DFT results

Q: What does HISS give for interstitial H in a-InGaZnO4 at a reduced density of 5.53 g/cm³ (independent structural model 7 with 168 atoms) (remark: a learned potential made the glass; the activation energy is too high, to judge by measurements)?
A: The long-range migration barrier from the deepest site (charge +1) is 1.43 eV.